{"formula": "polar o-ZrO₂ with 6.25% of the cations replaced by Ba and 3.12% of the O sites left vacant as compensation", "case": "(111) film, +2% biaxial strain, one Zr₃₀Ba₂O₆₂ SQS", "xc": "r²SCAN", "remark": "not checked against measurements; the polar phase is strongly distorted", "lattice parameter a [angstrom]": 5.323, "b [angstrom]": 5.125, "unit-cell edge c [angstrom]": 5.197}
{"formula": "cubic W", "sg": "Im3̄m", "case": "at a constant hydrostatic pressure of 4 GPa", "experiment": "W (bcc, Im-3m) at ambient pressure: a = 3.165 Å (298 K)", "xc": "r²SCAN", "lattice parameter a [angstrom]": 3.154}